Calculated properties

DFT (r2SCAN) predicts that half-Heusler NaMgP in F-43m has a V/N of 21.1 Å^3/atom.

HSE06 with spin-orbit coupling predicts that CaMg2Bi2 in No. 164 has an E_g,dir − E_g (HSE06+SOC) of 0.00 eV and a SOC-induced band gap narrowing (HSE06) of 0.61 eV.